Calculated properties

According to a mean-field microkinetic model on rev-vdW-DF2 (worse than guessing on published processes), thermal ALD of Cu on Cu(111) from Cu(hfac)2, then O2, then NH3 (doses: 10 Pa for 2 s then 100 Pa for 10 s then 100 Pa for 10 s, with 5 s purges, hfac: hexafluoroacetylacetonate) (remark: this model missed its lab check; the precursor already loosens a ligand as it lands; the model has no sink for the precursor's carbon, so any that stays limits growth; saturation is unsure, as dense layers rebuild the surface; no growth of Cu; that may be false, as this functional puts deposition too far uphill; not yet steady) has a net per-cycle Cu growth at 300 °C of 0.037 atoms/nm².